DFT results

Σ5 (430)/(100)[001] asymmetric tilt grain boundary in CsCl-type RhAl by r2SCAN → nearest-neighbor Al-Al distance (shortest) 2.62 Å, shortest Al–Rh interatomic distance 2.43 Å, nearest-neighbor Rh-Rh distance (shortest) 2.63 Å